DFT results

[r²SCAN] La2Pd4ZnSn3 in P-4m2, no. 115: electric field gradient V_zz at La = -2.33 ×10²¹ V/m², quadrupole asymmetry parameter for lanthanum = 0.34, magnitude of e²qQ/h at the La site = 11.6 MHz, maximum lanthanum nuclear quadrupole resonance (NQR) frequency = 2.45 MHz, electric field gradient V_zz at Zn = 4.04 ×10²¹ V/m², quadrupole asymmetry parameter for zinc = 0.00
[HSE06] Rb2NaTlP2 in Ibam, no. 72: calculated electronic band gap = 1.30 eV
[r²SCAN+rVV10] FrAl(NH2)4 in P4/n, no. 85: average QTAIM atomic volume of Fr = 38.3 Å^3, average QTAIM atomic volume of Al = 3.8 Å^3, average QTAIM atomic volume of N = 18.8 Å^3, average QTAIM atomic volume of H = 3.8 Å^3
[r²SCAN] SrAu2F8 in Pnnm: E_hull = 20 meV atom⁻¹, cohesion energy = 3.49 eV per atom, density = 5.72 g/cm^3, SOC-corrected formation energy = -2.086 eV per atom
[r²SCAN] La5Co2Cu in I4/mcm: highest spin moment in any atom-centred sphere = 0.98 μ_B, E(best non-AM order) − E(best AM order) = -4.3 meV per magnetic atom
[r²SCAN] Pt5CuAg2 in I4/mmm: ħω_p = 4.53 eV, rms Fermi velocity ⟨v_F²⟩^(1/2) = 3.73 ×10⁵ m/s, resistivity–mean free path product (ρλ) = 12.4 ×10⁻¹⁶ Ω m², lowest Drude plasma frequency = 3.05 eV, largest principal plasma frequency = 5.11 eV, resistivity scaling figure of merit ρλ for the best axis = 9.58 ×10⁻¹⁶ Ω m²
[r²SCAN] Zr2CuGe4 in Cmcm, no. 63: Fermi-level DOS projected onto Zr 4d orbitals (per eV per Zr atom) = 0.49, Fermi-level DOS projected onto Cu 3d orbitals (per eV per Cu atom) = 0.11, Fermi-level DOS projected onto Ge 4s orbitals (per eV per Ge atom) = 0.015, Fermi-level DOS projected onto Ge 4p orbitals (per eV per Ge atom) = 0.17
[r²SCAN+rVV10] Tl2PtBrCl5 in I4mm, no. 107: average QTAIM atomic volume of Tl = 29.3 Å^3, average QTAIM atomic volume of Pt = 14.3 Å^3, average QTAIM atomic volume of Br = 29.3 Å^3, average QTAIM atomic volume of Cl = 26.4 Å^3